Simulation summary

We ran LDA on Ag2ScAlO4 (space group P2/m) (3 + 3 superlattice) (remark: doubtful: it includes the strain energy of another functional's geometry) and found that its formation energy is -2.35 eV per atom.
We ran r²SCAN on Sr2Pd2Ga (space group Fdd2) and found that its formation energy is -0.72 eV per atom.
When Zr3Ta3AlIr (space group R32) (2 + 2 superlattice) is calculated with r²SCAN, the formation energy is -0.31 eV per atom.
We ran SevenNet-0 (machine-learned potential) on Ni2C (space group P63/mmc) and found that its formation energy is 0.44 eV per atom.
When Ti4Cu3Ni3 (space group Cmmm) (1 + 1 superlattice) is calculated with PBEsol, the formation energy is -0.26 eV per atom.
When Cr3Fe3N2 (space group P321) (1 + 1 superlattice) is calculated with MACE-MPA-0 (machine-learned potential), the formation energy is -0.16 eV per atom.
When RuPSe (space group P21/c) is calculated with PBEsol, the formation energy is -0.53 eV per atom.
We ran PET-OMAD-S (machine-learned potential) on CrB-type VB (space group Cmcm) and found that its formation energy is -0.90 eV per atom. In the lab, it shows a formation enthalpy of -138.49 kJ/mol (298 K).